{"compound": "Cu at the [0001] Σ13 (31-40) symmetric tilt grain boundary in hcp Ru", "system": "substituting for Ru 0.6 Å from the boundary plane, one solute atom per 0.83 nm²", "method": "r2SCAN", "remark": "this method missed its lab check", "segregation energy relative to a substitutional site in bulk Ru (negative = favorable segregation) [eV]": -0.72}